Calculated properties

| Formula | Symmetry | System | Theory | Remark | Surface energy σ [J m⁻²] |
|---|---|---|---|---|---|
| ordered Ga0.2Al0.8N | R3m, No. 160 | (11-23)-oriented surface | DFT (r2SCAN) | may be polar | 2.90 |
| Cs2PbMgTe4 | Fddd, No. 70 | (011)-oriented surface | r2SCAN+rVV10 | - | 0.16 |
| Pd2P2O7 | C2/c | (111) surface | DFT (r2SCAN) | may be polar | 0.81 |
| CsDySb2Te5 | Pnma, No. 62 | (001)-oriented surface | r2SCAN+rVV10 | - | 0.28 |
| Cs3Al3OSe4S | P-1, No. 2 | (1-10)-oriented surface | DFT (r2SCAN) | - | 0.18 |
| nitrogen trifluoride | P-3, No. 147 | (10-10)-oriented surface | r2SCAN+rVV10 | - | 0.07 |
| Y3GaN2 | P6_3/mmc, No. 194 | (10-10)-oriented surface | DFT (r2SCAN) | - | 1.07 |
| ScTi(BO3)2 | P-1, No. 2 | (121)-oriented surface | DFT (r2SCAN) | - | 0.94 |
| Pd2Be | R-3m, No. 166 | (0001)-oriented surface | DFT (r2SCAN) | - | 0.97 |
| Cu3Ge2Si3P6 | I-43m | (100) surface | DFT (r2SCAN) | may be polar | 0.96 |
| ScAlTeO6 | P4_2nm, No. 102 | (101)-oriented surface | DFT (r2SCAN) | - | 1.49 |
| Ag2CuTaS4 | Pmn2_1, No. 31 | (110)-oriented surface | r2SCAN+rVV10 | - | 0.32 |
| MgPdAs | I4/mmm, No. 139 | (105)-oriented surface | DFT (r2SCAN) | - | 0.30 |
| chalcopyrite lithium indium telluride | - | (101)-oriented surface | r2SCAN+rVV10 | - | 0.45 |
| m-Co4Al13 | C2/m, No. 12 | (010)-oriented surface, spin polarisation off | DFT (r2SCAN) | - | 1.39 |
| HfTa7SbTeO25 | Amm2 | (106) surface | DFT (r2SCAN) | may be polar | 1.01 |
| ordered Hf1.25Zr1.75N4 | Amm2, No. 38 | (100)-oriented surface | DFT (r2SCAN) | - | 1.42 |
| Li2BaGeSe4 | I-42m | (110) surface | r2SCAN+rVV10 | - | 0.55 |
| Cs4Te2Se3S | Pm, No. 6 | (010)-oriented surface | r2SCAN+rVV10 | - | 0.47 |
| Ba2WO5 | Cmc21 | (112) surface | DFT (r2SCAN) | perhaps lowered by a distortion | 0.58 |
| Zr3TiTa16N24 | P312, No. 149 | (2-1-11)-oriented surface | DFT (r2SCAN) | - | 2.52 |
| Ba3Ti3O6(BO3)2 | P-62m, No. 189 | (10-11)-oriented surface | DFT (r2SCAN) | may be polar | 1.22 |
| Cs2CdGeTe4 | Fddd, No. 70 | (013)-oriented surface | r2SCAN+rVV10 | - | 0.23 |
| CuGaGeSiAsP3 | P1 | (02-1) surface | DFT (r2SCAN) | - | 0.94 |